## TiSnPb2S6 (Amm2), at 1 GPa
AM05 results
calculated E_gap: 1.06 eV

## SnSSe (P63mc), -0.75% biaxial strain in the (0001) plane
PBE+D3(BJ) results
V/N: 24.0 Å^3/atom